Task: estimate the PBEsol result for orthorhombic BaCl2 (space group Pnma) (+0.75% biaxial strain in the (100) plane).
Answer: softest optical mode frequency at q = 0 (negative if unstable) 30.78 cm-1, average ε$_{∞}$ 3.363 and static refractive index n(0) averaged over directions 1.834
Measurements on unstrained BaCl2 (α, Pnma) find a refractive index of 1.736.

Q: What does PET-MAD-S 1.6 (machine-learned potential) give for the aluminum gallium arsenide Al$_{5}$GaAs$_{6}$ (space group No. 157)?
A: The formation enthalpy is -0.58 eV/atom.

Q: What does MACE-MPA-0 (machine-learned potential) give for the lithium iron nitride Li$_{3}$FeN$_{2}$ (space group No. 72) (at 12 GPa)?
A: The atomic volume is 8.3 Å^3/atom.

Q: What does PBE0@PBE give for a free-standing 2D crystal of Au1 H1 O2 (-1.5% uniaxial strain along a shortest lattice vector) (remark: doubtful)?
A: The electron affinity (EA) is 4.11 eV.

Task: estimate the HSE06@PBE result for Mg2ZnO3 (space group P-3m1) (+1% biaxial strain in the (11-20) plane, other dimensions held).
Answer: calculated smallest valence-to-conduction band gap at the same k-point 4.884 eV

Q: What does PBE+U give for the lithium gallium vanadium oxide Li$_{3}$Ga$_{3}$VO$_{8}$ (space group No. 12)?
A: The largest on-site spin moment is 0.990 μB.

Q: What does HSE06 give for the silver indium bismuth oxide AgInBi$_{2}$O$_{7}$ (space group No. 119) (at 2.5 GPa)?
A: The calculated band gap E$_{g}$ is 0.00 eV.

Q: What does SevenNet-0 (machine-learned potential) give for the lutetium yttrium oxide LuYO$_{3}$ (space group No. 156)?
A: The softest optical mode frequency at q = 0 (negative if unstable) is 110.4 cm-1.

Q: What does rev-vdW-DF2 give for the lead tin iodide PbSnI$_{4}$ (space group No. 12)?
A: The atomic volume is 42.2 Å^3/atom.

Q: What does RPBE give for CaPd2ZrSn2 (space group R3m)?
A: The calculated band gap E$_{g}$ is 0.00 eV.

Task: estimate the PBEsol result for epsilon-Bi2O3 (space group Pccn).
Answer: formation enthalpy -1.23 eV/atom
Measurements on Bi2O3 (P21/c) find a formation enthalpy of -578.2 kJ/mol (298 K).

Q: What does PBEsol give for double perovskite Sr$_{2}$GaTaO$_{6}$ (space group No. 225) (+3% biaxial strain in the (110) plane, other dimensions held)?
A: The strain energy is 25.63 meV/atom and the average in-plane stress (σ$_{xx}$ + σ$_{yy}$)/2 (tensile > 0) is 10.71 GPa.